First-principles data

Chevrel-phase Mo3Se4(11-20), top layer Se, then Se by r²SCAN => outer atoms move out from slab middle (Se) -0.04 Å
β-Si3N4, V(Si)-V(N) associate by HSE (remark: another spin is within 0.1 eV) => net spin moment (charge +2) 3 μB
alpha-Y2Si2O7(01-1), top layer O, then YO by r²SCAN => surface energy 1.22 J/m²
Tb3Al2 (P42/mnm), (100) surface, ending in 2 Tb over 2 Al by r²SCAN => work function 3.15 eV